Computed values

formula, space group, system, method, remark, surface energy per unit area [J/m^2]
(11-20) Hf₂CSe surface, R3m, 8.4 Å film, GGA-PBEsol, -, 2.33
K2IrBr6, C2/m, "(001) surface, 11.9 Å film", HSE, doubtful: it includes the strain energy of another functional's geometry, 0.05
CaNi2Ga, P63/mmc, "(11-20) surface, 10.2 Å film", MACE-MPA-0 (machine-learned potential), -, 1.16
(10-10) LaY₂ScIn₄ surface, R-3m, 7.6 Å film, r²SCAN, -, 0.97
Ag2SnTiS4, Pmn21, "(010) surface, 13.1 Å film", LDA, -, 0.29
(001) VSn surface, I4/mmm, 7.4 Å film, HSE, doubtful: it includes the strain energy of another functional's geometry, 0.71
(010) Pd₆AuZn₂ surface, Fmmm, 10.9 Å film, HSE, doubtful: it includes the strain energy of another functional's geometry, 1.42
(100) Sc₄Ru₃Co surface, I4/mmm, 4.4 Å film, GGA-PBEsol, -, 1.95